Compound, Symmetry, Case, Theory, Remark, Result
Li4MnCo3O8, "R-3m, #166", -, r2SCAN meta-GGA, doubtful, DOS within ~0.4 eV of E_F 0.314 states/eV per atom
TmLa, "P-6m2, #187", +3.38% [1-100]/[11-20] shear strain, DFT (PBE), -, net magnetization 0.56 μB/atom